Calculated properties

| Compound | System | Theory | z(13.99 fs) − z(0) for GeH₂ [angstrom] | z(29.39 fs) − z(0) for GeH₂ [angstrom] | z(49.17 fs) − z(0) for GeH₂ [angstrom] | z(76.61 fs) − z(0) for GeH₂ [angstrom] | z(117.66 fs) − z(0) for GeH₂ [angstrom] | z(166.52 fs) − z(0) for GeH₂ [angstrom] |
|---|---|---|---|---|---|---|---|---|
| hydrogen-terminated Si₀.₅Ge₀.₅ (100)-(2×1) with singly capped dimer atoms, modified by adding 1.6 × 10¹⁴ cm⁻² of HCl | recoil ejection of GeH2 from the surface, kick along the outward normal to the group GeH2 as a whole, which has 1 Ge-Ge and 1 Ge-Si bonds to the surface and whose Ge lies 1.82 Å below the highest atom, 1.22 nm² cell at 0 K, one trajectory after a recoil of 5.786 eV | r2SCAN molecular dynamics | 0.53 | 1.03 | 1.54 | 2.02 | 2.52 | 3.01 |